Q: What does optB88-vdW//rev-vdW-DF2 give for the reaction Mo(N(CH3)2)2* + O* → Mo(CH3NCH2)(N(CH3)2)* + OH* on Mo(111) (remark: the same calculation in rev-vdW-DF2 missed its lab check)?
A: The activation barrier with respect to the separately adsorbed reactants is 0.95 eV.

Task: estimate the optB88-vdW//rev-vdW-DF2 result for the reaction Ru(EtCp)* + H* → Ru* + EtCpH* on Ru(0001) (EtCpH: 1-ethylcyclopentadiene) (remark: the same calculation in rev-vdW-DF2 missed its lab check; the saddle has no imaginary mode on a rigid slab; the saddle is only one stage's, and another may be higher; DFT didn't follow the whole path).
Answer: activation barrier with respect to the separately adsorbed reactants 1.70 eV

Q: What does RPBE//rev-vdW-DF2 give for the reaction Ti(Cp)* + H* → Ti* + CpH* on Si-terminated C49-TiSi2(021) (axes a < c < b) (remark: only an estimate, as no saddle converged)?
A: The activation barrier with respect to the separately adsorbed reactants is 2.43 eV.

Task: estimate the r2SCAN+rVV10//rev-vdW-DF2 result for the reaction Ni(tmeda)Cl2* + SiI3* → Ni(tmeda)Cl* + SiClI3* on Ni-terminated δ-Ni2Si(100) (axes b < a < c) (tmeda: tetramethylethylenediamine) (remark: the same calculation in rev-vdW-DF2 missed its lab check; close to its periodic image, so may depend on the cell's size; only an estimate, as no saddle converged; further bonds break past the saddle).
Answer: activation barrier with respect to the separately adsorbed reactants 1.18 eV

Task: estimate the r2SCAN+rVV10//rev-vdW-DF2 result for H₂O* + Cl* -> HCl* + OH* on Al/Sc-terminated Al₃Sc (111) (remark: the same calculation in rev-vdW-DF2 missed its lab check).
Answer: activation barrier with respect to the separately adsorbed reactants 0.91 eV

Q: What does r2SCAN+rVV10//rev-vdW-DF2 give for CH₃OH* + Cl* → CH₃O* + HCl* on Ir(111) (remark: the same calculation in rev-vdW-DF2 missed its lab check)?
A: The activation barrier with respect to the separately adsorbed reactants is 1.54 eV.

Task: estimate the RPBE//rev-vdW-DF2 result for NH₃* + Br* → NH₂* + HBr* on Si-terminated TaSi₂(101̄2).
Answer: activation barrier with respect to the separately adsorbed reactants 1.32 eV

Task: estimate the RPBE//rev-vdW-DF2 result for the reaction NH3* + O* → NH2* + OH* on Rh(111) (remark: a lower minimum lies just before the saddle).
Answer: activation barrier with respect to the separately adsorbed reactants 1.06 eV

Q: What does r2SCAN+rVV10//rev-vdW-DF2 give for CH₃CH(CH)NC(CH₃)NCH(CH)CH₃* + O* → CH₃CH(C)NC(CH₃)NCH(CH)CH₃* + OH* on Co(0001) (remark: the same calculation in rev-vdW-DF2 missed its lab check; its magnetic state may differ from rev-vdW-DF2's)?
A: The activation barrier with respect to the separately adsorbed reactants is 1.63 eV.

Task: estimate the optB88-vdW//rev-vdW-DF2 result for Al(CH₃)₃* + RhCl(CO)₂* -> Al(CH₃)₃Cl* + Rh(CO)₂* on Al/Rh-terminated RhAl (110) (remark: the same calculation in rev-vdW-DF2 missed its lab check).
Answer: activation barrier with respect to the separately adsorbed reactants 0.25 eV

Task: estimate the rev-vdW-DF2 result for HCOOH* + F* → HCOO* + HF* on W(110) (remark: this method missed its lab check; the top lies below the separated reactants or products).
Answer: activation barrier with respect to the separately adsorbed reactants 0.32 eV

Task: estimate the optB88-vdW//rev-vdW-DF2 result for the reaction Al(C2H5)* + H* → Al* + C2H6* on Al-terminated Al3Ta(110) (remark: the same calculation in rev-vdW-DF2 missed its lab check; a lower minimum lies just before the saddle).
Answer: activation barrier with respect to the separately adsorbed reactants 1.30 eV

Task: estimate the rev-vdW-DF2 result for the reaction H₂O* + Cl* → HCl* + OH* on Al-terminated θ-CuAl₂(001) (remark: this method missed its lab check; a lower minimum lies just before the saddle).
Answer: activation barrier with respect to the separately adsorbed reactants 0.56 eV

Task: estimate the r2SCAN+rVV10//rev-vdW-DF2 result for the reaction MoCl5* + SiI3* → MoCl4* + SiClI3* on Si-terminated tetragonal MoSi2(112) (remark: the same calculation in rev-vdW-DF2 missed its lab check; close to its periodic image, so may depend on the cell's size; a much lower path may exist; only an estimate, as no saddle converged; further bonds break past the saddle).
Answer: activation barrier with respect to the separately adsorbed reactants 1.30 eV

Q: What does rev-vdW-DF2 give for chlorine abstraction from CpTiCl3* by AlH₂* to yield CpTiCl2* and AlH₂Cl* on the Al-terminated (110) surface of γ-TiAl (remark: this method missed its lab check)?
A: The activation barrier with respect to the separately adsorbed reactants is 0.30 eV.

Task: estimate the optB88-vdW//rev-vdW-DF2 result for Ti(NH)F₃* + H* -> Ti(NH)F₂* + HF* on N/Ti-terminated TiN (100) (remark: the same calculation in rev-vdW-DF2 missed its lab check; freeing the products takes more than this barrier; only an estimate, as no saddle converged; a reactant or product has no intact minimum).
Answer: activation barrier with respect to the separately adsorbed reactants 1.80 eV

Q: What does r2SCAN+rVV10//rev-vdW-DF2 give for NH₃* + O* → NH₂* + OH* on the Mo/N-terminated β-Mo₂N(001) surface (remark: the same calculation in rev-vdW-DF2 missed its lab check; the program warned about an electronic state; a lower minimum lies just before the saddle)?
A: The activation barrier with respect to the separately adsorbed reactants is 0.15 eV.

Task: estimate the optB88-vdW//rev-vdW-DF2 result for the reaction Al(C2H5)2* + TiCpCl3* → Al(C2H5)2Cl* + TiCpCl2* on Al-terminated Al3Ti(110) (remark: the same calculation in rev-vdW-DF2 missed its lab check; a lower minimum lies just before the saddle; the top lies below the separated reactants or products).
Answer: activation barrier with respect to the separately adsorbed reactants -0.07 eV

Q: What does optB88-vdW//rev-vdW-DF2 give for CH₂* + O* → CH* + OH* on Pt(111) (remark: the same calculation in rev-vdW-DF2 missed its lab check)?
A: The activation barrier with respect to the separately adsorbed reactants is 1.43 eV.